DFT results

At the r2SCAN+rVV10 level, the (011) face of BaLaAlTe4 (space group P2_1/m) (Te-terminated, with Ba, Te and Te beneath) shows a tensile surface stress τ averaged over in-plane directions of 0.6 N/m.
At the HSE level, the (110) face of GeVO4 (space group Cmmm) (O-terminated, with V beneath, from the bulk band edges) shows an ionization potential (IP) of 8.02 eV.
According to r2SCAN with HSE06 band edges, substitutional P on the Si site in wadeite (K2ZrSi3O9) (remark: further charges may be stable) has a ZPL position for hole capture by a center of charge 0 of 5.23 eV, a Franck–Condon relaxation energy on hole trapping by the 0 charge state of 1.25 eV, an average phonon energy ⟨ħω⟩ for hole trapping at a defect of charge 0 of 86 meV, a lower limit of the Huang-Rhys parameter for hole capture at q = 0 of 14.5, a classical barrier for nonradiative hole capture in charge state 0 of 3.14 eV and a free-to-bound emission peak (radiative hole capture, initial q = 0) of 3.97 eV.
According to r2SCAN with HSE06 band edges, Mg on Y's site in Y3ScO6 (space group Ia-3) (in the growth that favours it most) (remark: further charges may be stable) has a formation energy for EF in the middle of the band gap of 0.67 eV.
According to r2SCAN with HSE06 band edges, P on Si's site in moganite (SiO2) (space group C2/c) (site 8f at 0.17 0.25 0.15) has an emission linewidth at 300 K for hole capture by the -1 charge state of 0.94 eV.
According to r²SCAN, the dilute limit of Cu doping in AlTiN2 (space group P4/mmm) (remark: it replaces Al) has an E_sol at the solubility limit of -0.70 eV and a solute-induced volume change of 2.4 Å³ per solute atom.
According to r2SCAN+rVV10 with HSE06 band edges, substitutional Co on the Sc site in CuScSb2S5 (space group Cmc2_1) has a PL FWHM (300 K, electron capture, initial charge +1) of 0.23 eV.
At the r2SCAN with HSE06 band edges level, interstitial H in MgSnP2 (space group I-42d) shows a ZPL position for hole capture by a center of charge -1 of 1.20 eV and a Franck–Condon relaxation energy on hole trapping by the -1 charge state of 0.90 eV.